Compound  Symmetry  System  Method  Remark  Result  expt.
FeNi4  I4/m  -  r2SCAN  -  crystallographic density Dx 8.958 g/cm3; average nearest-neighbor distance 2.468 Å; unit cell dimension a 5.538 Å; c 3.513 Å; mean bond length at the Fe site for 12-fold coordination 2.481 Å  Fe0.2Ni0.8 (alloy, fcc, Fm-3m): density = 8.65 g/cm³ (298 K)
Ti6MoFe  Pm-3, cubic  -  MACE-MPA-0 (machine-learned potential)  -  ΔEf -0.02 eV atom⁻¹  -
Ru2BC  P-6m2, hexagonal  2:2 superlattice  MS-PBEl  -  cell volume per atom 9.9 A^3/atom  -
Hf3SnN  Cmcm  -  PET-OMat-S (machine-learned potential)  -  elastic-constant Debye temperature TD 277.6 K  -
HfTiZnN  P2/c  2 + 2 superlattice  WC  -  D(E) averaged from about 0.4 eV below to about 0.4 eV above EF 0.500 states/eV per atom  -
Nb4Co6SiGe  P-6m2, hexagonal  2:2 superlattice  r2SCAN  -  D(E) averaged from about 0.4 eV below to about 0.4 eV above EF 1.065 states/eV per atom  -
SbInO3  R3c, rhombohedral  -  HSE06  doubtful  cell volume per atom 15.9 A^3/atom  -
Ca3MgN  Pm-3m, cubic  -  LAK  -  D(E) averaged from about 0.4 eV below to about 0.4 eV above EF 0.606 states/eV per atom  -
CsRbBr2Cl4  P-3m1, trigonal  3:3 superlattice  PBEsol  -  cell volume per atom 30.8 A^3/atom  -
V4AlInC2  P-6m2, hexagonal  1:1 superlattice  PET-MAD-S 1.6 (machine-learned potential)  -  B0 147 GPa  -
BaSrNi2Sn2  P2_1/m, monoclinic  2:2 superlattice  r2SCAN  -  crystallographic density Dx 6.053 g/cm3; average nearest-neighbor distance 2.665 Å; unit cell dimension a 5.847 Å; b-axis length 4.436 Å; c 12.50 Å; conventional-cell β 101.1 °  -
PbSiGe6C2  Imm2, orthorhombic  1:1 superlattice  r2SCAN  -  mean bond length at the Pb site for 4-fold coordination 2.965 Å  -